First-principles data

Compound & System & Functional & Remark & E$_{rel}$ (reference: AbC AbC stacking) [meV per unit cell] \\
\hline
a bilayer of HfSSe (S-Hf-Se from the bottom) on HfS2 in AbC CaB stacking & sites lettered from the bottom, anions in capitals, strained to a common lattice & HSE06-D3(BJ) on r2SCAN+rVV10 geometries & not checked against measurements; sensitive to the layer spacing, which this method didn't relax & 113.92 \\